According to GGA-PBEsol, Cs2PoBrCl5 (I4mm, no. 107) has a frequency of the lowest Γ-point optical mode (negative values denote imaginary frequencies) of 27.80 cm^-1, an orientationally averaged electronic relative permittivity ε_r,∞ of 3.402, a direction-averaged n(0) of 1.845 and a birefringence Δn (n_e − n_o) of 0.041.
At the GGA-PBEsol level, Fr2GeCl4 (I4/mmm) shows a frequency of the lowest Γ-point optical mode (negative values denote imaginary frequencies) of -106.0 cm^-1, an orientationally averaged electronic relative permittivity ε_r,∞ of 4.274 and a direction-averaged n(0) of 2.067.
According to DFT-LDA, NiAgAl4 (P4/mmm, no. 123) has a frequency of the lowest Γ-point optical mode (negative values denote imaginary frequencies) of 138.3 cm^-1.
According to PET-OMat-S (machine-learned potential), CaLa2Te3 (P-3m1, no. 164) (applied [0001]–[1-100] shear of +3.6%) has a frequency of the lowest Γ-point optical mode (negative values denote imaginary frequencies) of 64.92 cm^-1.
According to r2SCAN+D3(BJ), Li2HfI6 (R-3, no. 148) has a frequency of the lowest Γ-point optical mode (negative values denote imaginary frequencies) of 51.68 cm^-1.
According to r²SCAN, InGa2Al2N5 (R3m, no. 160) has a frequency of the lowest Γ-point optical mode (negative values denote imaginary frequencies) of 70.65 cm^-1, a Tr(κ_L)/3 at 300 K of 78.24 W/(m K), a κ_ph(300 K) perpendicular to the c axis of 101.3 W/(m K) and a direction-averaged lattice contribution to the thermal conductivity at 300 K with every element isotopically pure of 84.06 W/(m K).
According to GGA-PBEsol, Fe6Al3VSi2 (Cmmm, no. 65) (uniaxial [001] strain of +0.8%) has a frequency of the lowest Γ-point optical mode (negative values denote imaginary frequencies) of 186.9 cm^-1.
According to MACE-MPA-0 (machine-learned potential), NaSrTlCl6 (P312) has a frequency of the lowest Γ-point optical mode (negative values denote imaginary frequencies) of 30.72 cm^-1.
According to r²SCAN, indium arsenate (InAsO4) (Cmcm, no. 63) has a frequency of the lowest Γ-point optical mode (negative values denote imaginary frequencies) of 92.41 cm^-1.
At the HSE level, LiSc2NbO6 (R3) (+4.5% biaxial strain in the (0001) plane) shows a frequency of the lowest Γ-point optical mode (negative values denote imaginary frequencies) of 145.6 cm^-1.
According to MACE-MPA-0 (machine-learned potential), PtNi3O6 (R3, no. 146) ((0001) in-plane biaxial strain of +1%) has a frequency of the lowest Γ-point optical mode (negative values denote imaginary frequencies) of 153.3 cm^-1.
At the GGA-PBEsol level, ScRu2P2 (I4/mmm, no. 139) shows a frequency of the lowest Γ-point optical mode (negative values denote imaginary frequencies) of 116.2 cm^-1, a phonon-limited basal-plane resistivity at 300 K of 26.45 μΩ cm, an e-ph resistivity at 300 K (I ∥ c) of 12.32 μΩ cm, an electron-phonon coupling strength λ of 0.349 and an electron mean free path λ (300 K) of 8.146 nm.
At the optPBE-vdW level, L12 NbRh3 shows a frequency of the lowest Γ-point optical mode (negative values denote imaginary frequencies) of 141.0 cm^-1.
According to GGA-PBEsol, Cu3Au-type PdCu3 (P = 4.5 GPa) has a frequency of the lowest Γ-point optical mode (negative values denote imaginary frequencies) of 159.8 cm^-1.
According to PET-OMat-S+D3(BJ) (machine-learned potential), NaH2N (P-421m, no. 113) ((001) in-plane biaxial strain of -1%) has a frequency of the lowest Γ-point optical mode (negative values denote imaginary frequencies) of 145.0 cm^-1.
According to r²SCAN, half-Heusler TiPdGe ((110) in-plane biaxial strain of +1.5%) has a frequency of the lowest Γ-point optical mode (negative values denote imaginary frequencies) of 195.7 cm^-1.
According to GGA-PBEsol, TlIrTe2 (P-3m1, no. 164) (at the lattice parameters of KIrTe2) has a frequency of the lowest Γ-point optical mode (negative values denote imaginary frequencies) of 32.34 cm^-1.
At the MACE-MPA-0 (machine-learned potential) level, Sr8RuPt3 (Pm-3m, no. 221) shows a frequency of the lowest Γ-point optical mode (negative values denote imaginary frequencies) of 16.46 cm^-1.
At the SCC-DFTB (tight binding) level, lonsdaleite silicon (applied [1-100]–[0001] shear of +1.5%) shows a frequency of the lowest Γ-point optical mode (negative values denote imaginary frequencies) of 125.6 cm^-1.
At the GGA-PBEsol level, ZrPtZn2 (Cmcm, no. 63) shows a frequency of the lowest Γ-point optical mode (negative values denote imaginary frequencies) of 81.93 cm^-1, an electron-phonon coupling strength λ of 0.407 and an electron mean free path λ (300 K) of 6.652 nm.
According to EAM (force field), CoNi2 (I4/mmm) (-0.5% biaxial strain in the (001) plane) has a frequency of the lowest Γ-point optical mode (negative values denote imaginary frequencies) of 140.8 cm^-1.
At the r²SCAN level, Cs2MoF5 (P4/mmm) (remark: not the ground state) shows a frequency of the lowest Γ-point optical mode (negative values denote imaginary frequencies) of 46.48 cm^-1.
At the r²SCAN level, HfZr3Pt2 (P4mm, no. 99) shows a frequency of the lowest Γ-point optical mode (negative values denote imaginary frequencies) of 69.11 cm^-1.
At the GGA-PBEsol level, V3Mo5 (P4/mmm) (at 8 GPa) shows a frequency of the lowest Γ-point optical mode (negative values denote imaginary frequencies) of 73.54 cm^-1.